{"compound": "CoYF₇", "space_group": "#14", "method": "r2SCAN+U shifted to the HSE06 gap", "onset of direct absorption at 1 per μm [eV]": 3.60, "calculated onset above band gap [eV]": 0.05, "onset of direct absorption at 10 per μm [eV]": 4.19, "direct absorption at 589 nm [per μm]": 0.00, "efficiency of an ideal solar cell 0.5 μm thick by direct absorption [%]": 0.8}
{"compound": "C₈H₂₀N₂O₁₀", "space_group": "#14", "method": "r2SCAN+rVV10 shifted to the HSE06 gap", "onset of direct absorption at 1 per μm [eV]": 5.61, "calculated onset above band gap [eV]": 0.03, "onset of direct absorption at 10 per μm [eV]": 6.88, "direct absorption at 589 nm [per μm]": 0.00, "efficiency of an ideal solar cell 0.5 μm thick by direct absorption [%]": 0.0}
{"compound": "Li₂NaBP₂O₈", "space_group": "#2", "method": "r2SCAN shifted to the HSE06 gap", "onset of direct absorption at 1 per μm [eV]": 8.55, "calculated onset above band gap [eV]": 0.62, "onset of direct absorption at 10 per μm [eV]": 9.57, "direct absorption at 589 nm [per μm]": 0.00, "efficiency of an ideal solar cell 0.5 μm thick by direct absorption [%]": 0.0}
{"compound": "hexagonal cesium copper trichloride", "space_group": "#178", "method": "r2SCAN+rVV10 shifted to the HSE06 gap", "onset of direct absorption at 1 per μm [eV]": 2.77, "calculated onset above band gap [eV]": 0.03, "onset of direct absorption at 10 per μm [eV]": 2.96, "direct absorption at 589 nm [per μm]": 0.00, "efficiency of an ideal solar cell 0.5 μm thick by direct absorption [%]": 7.3}
{"compound": "C₁₂H₁₁N₃OS", "space_group": "#2", "method": "r2SCAN+rVV10 shifted to the HSE06 gap", "onset of direct absorption at 1 per μm [eV]": 3.25, "calculated onset above band gap [eV]": 0.05, "onset of direct absorption at 10 per μm [eV]": 3.32, "direct absorption at 589 nm [per μm]": 0.00, "efficiency of an ideal solar cell 0.5 μm thick by direct absorption [%]": 2.6}
{"compound": "RaCaBr4", "space_group": "P2/c", "method": "r2SCAN+rVV10 shifted to the HSE06 gap", "onset of direct absorption at 1 per μm [eV]": 5.61, "calculated onset above band gap [eV]": 0.11, "onset of direct absorption at 10 per μm [eV]": 6.35, "direct absorption at 589 nm [per μm]": 0.00, "efficiency of an ideal solar cell 0.5 μm thick by direct absorption [%]": 0.0}
{"compound": "C₁₂H₁₄CuN₄O₄", "space_group": "#43", "method": "r2SCAN+rVV10 shifted to the HSE06 gap", "onset of direct absorption at 1 per μm [eV]": 4.29, "calculated onset above band gap [eV]": 0.01, "onset of direct absorption at 10 per μm [eV]": 4.29, "direct absorption at 589 nm [per μm]": 0.00, "efficiency of an ideal solar cell 0.5 μm thick by direct absorption [%]": 0.0}
{"compound": "CdHfB₂O₆", "space_group": "#148", "method": "r2SCAN shifted to the HSE06 gap", "onset of direct absorption at 1 per μm [eV]": 6.37, "calculated onset above band gap [eV]": 0.66, "onset of direct absorption at 10 per μm [eV]": 6.77, "direct absorption at 589 nm [per μm]": 0.00, "efficiency of an ideal solar cell 0.5 μm thick by direct absorption [%]": 0.0}
{"compound": "CeNa₈Si₆O₁₈", "space_group": "#166", "method": "r2SCAN shifted to the HSE06 gap", "onset of direct absorption at 1 per μm [eV]": 4.10, "calculated onset above band gap [eV]": 0.16, "onset of direct absorption at 10 per μm [eV]": 4.68, "direct absorption at 589 nm [per μm]": 0.00, "efficiency of an ideal solar cell 0.5 μm thick by direct absorption [%]": 0.0}
{"compound": "Ag(C₂H₆N₂S)(CN)", "space_group": "#2", "method": "r2SCAN+rVV10 shifted to the HSE06 gap", "onset of direct absorption at 1 per μm [eV]": 4.36, "calculated onset above band gap [eV]": 0.12, "onset of direct absorption at 10 per μm [eV]": 4.70, "direct absorption at 589 nm [per μm]": 0.00, "efficiency of an ideal solar cell 0.5 μm thick by direct absorption [%]": 0.0}
{"compound": "Rb₈H₃Cl₄F", "space_group": "#166", "method": "r2SCAN+rVV10 shifted to the HSE06 gap", "onset of direct absorption at 1 per μm [eV]": 5.06, "calculated onset above band gap [eV]": 0.26, "onset of direct absorption at 10 per μm [eV]": 5.32, "direct absorption at 589 nm [per μm]": 0.00, "efficiency of an ideal solar cell 0.5 μm thick by direct absorption [%]": 0.0}
{"compound": "SrHAsO₄", "space_group": "#13", "method": "r2SCAN shifted to the HSE06 gap", "onset of direct absorption at 1 per μm [eV]": 5.79, "calculated onset above band gap [eV]": 0.16, "onset of direct absorption at 10 per μm [eV]": 6.90, "direct absorption at 589 nm [per μm]": 0.00, "efficiency of an ideal solar cell 0.5 μm thick by direct absorption [%]": 0.0}
{"compound": "FeKAsF₆", "space_group": "#5", "method": "r2SCAN+U shifted to the HSE06 gap", "onset of direct absorption at 1 per μm [eV]": 5.52, "calculated onset above band gap [eV]": 1.40, "onset of direct absorption at 10 per μm [eV]": 5.98, "direct absorption at 589 nm [per μm]": 0.00, "efficiency of an ideal solar cell 0.5 μm thick by direct absorption [%]": 0.0}
{"compound": "C₃H₁₀HgI₃N", "space_group": "#14", "method": "r2SCAN+rVV10 shifted to the HSE06 gap", "onset of direct absorption at 1 per μm [eV]": 3.13, "calculated onset above band gap [eV]": 0.01, "onset of direct absorption at 10 per μm [eV]": 3.32, "direct absorption at 589 nm [per μm]": 0.00, "efficiency of an ideal solar cell 0.5 μm thick by direct absorption [%]": 3.2}
{"compound": "MgTlF₅", "space_group": "#15", "method": "r2SCAN shifted to the HSE06 gap", "onset of direct absorption at 1 per μm [eV]": 5.56, "calculated onset above band gap [eV]": 0.32, "onset of direct absorption at 10 per μm [eV]": 6.03, "direct absorption at 589 nm [per μm]": 0.00, "efficiency of an ideal solar cell 0.5 μm thick by direct absorption [%]": 0.0}
{"compound": "CH₃ClN₄O₄", "space_group": "#14", "method": "r2SCAN+rVV10 shifted to the HSE06 gap", "onset of direct absorption at 1 per μm [eV]": 6.29, "calculated onset above band gap [eV]": 0.05, "onset of direct absorption at 10 per μm [eV]": 7.60, "direct absorption at 589 nm [per μm]": 0.00, "efficiency of an ideal solar cell 0.5 μm thick by direct absorption [%]": 0.0}
{"compound": "AgScSe₂O₈", "space_group": "#148", "method": "r2SCAN shifted to the HSE06 gap", "onset of direct absorption at 1 per μm [eV]": 5.33, "calculated onset above band gap [eV]": 0.69, "onset of direct absorption at 10 per μm [eV]": 6.16, "direct absorption at 589 nm [per μm]": 0.00, "efficiency of an ideal solar cell 0.5 μm thick by direct absorption [%]": 0.0}
{"compound": "C₁₂H₁₆INO₂S", "space_group": "#4", "method": "r2SCAN+rVV10 shifted to the HSE06 gap", "onset of direct absorption at 1 per μm [eV]": 4.84, "calculated onset above band gap [eV]": 0.02, "onset of direct absorption at 10 per μm [eV]": 4.94, "direct absorption at 589 nm [per μm]": 0.00, "efficiency of an ideal solar cell 0.5 μm thick by direct absorption [%]": 0.0}
{"compound": "K2GeF8", "space_group": "C2/m", "method": "r2SCAN shifted to the HSE06 gap", "onset of direct absorption at 1 per μm [eV]": 5.85, "calculated onset above band gap [eV]": 0.03, "onset of direct absorption at 10 per μm [eV]": 5.88, "direct absorption at 589 nm [per μm]": 0.00, "efficiency of an ideal solar cell 0.5 μm thick by direct absorption [%]": 0.0}
{"compound": "Rb2MnSe2", "space_group": "Ibam", "method": "r2SCAN+rVV10 shifted to the HSE06 gap", "onset of direct absorption at 1 per μm [eV]": 3.33, "calculated onset above band gap [eV]": 0.20, "onset of direct absorption at 10 per μm [eV]": 3.80, "direct absorption at 589 nm [per μm]": 0.00, "efficiency of an ideal solar cell 0.5 μm thick by direct absorption [%]": 1.9}
{"compound": "potassium difluorophosphate", "space_group": "#62", "method": "r2SCAN shifted to the HSE06 gap", "onset of direct absorption at 1 per μm [eV]": 8.09, "calculated onset above band gap [eV]": 0.72, "onset of direct absorption at 10 per μm [eV]": 9.33, "direct absorption at 589 nm [per μm]": 0.00, "efficiency of an ideal solar cell 0.5 μm thick by direct absorption [%]": 0.0}
{"compound": "orthorhombic perovskite sodium manganese trifluoride", "method": "r2SCAN+U shifted to the HSE06 gap", "onset of direct absorption at 1 per μm [eV]": 5.91, "calculated onset above band gap [eV]": 0.91, "onset of direct absorption at 10 per μm [eV]": 6.92, "direct absorption at 589 nm [per μm]": 0.00, "efficiency of an ideal solar cell 0.5 μm thick by direct absorption [%]": 0.0}
{"compound": "C₁₀H₁₂O₁₄Y₂", "space_group": "#2", "method": "r2SCAN+rVV10 shifted to the HSE06 gap", "onset of direct absorption at 1 per μm [eV]": 5.69, "calculated onset above band gap [eV]": 0.20, "onset of direct absorption at 10 per μm [eV]": 6.61, "direct absorption at 589 nm [per μm]": 0.00, "efficiency of an ideal solar cell 0.5 μm thick by direct absorption [%]": 0.0}
{"compound": "CdYCsSe₃", "space_group": "#63", "method": "r2SCAN+rVV10 shifted to the HSE06 gap", "onset of direct absorption at 1 per μm [eV]": 3.22, "calculated onset above band gap [eV]": 0.08, "onset of direct absorption at 10 per μm [eV]": 3.64, "direct absorption at 589 nm [per μm]": 0.00, "efficiency of an ideal solar cell 0.5 μm thick by direct absorption [%]": 2.7}